{"formula": "hexagonal Nb2Zr3Si3C", "sg": "P6_3/mcm, No. 193", "xc": "r2SCAN", "net moment [μB/atom]": 0.00}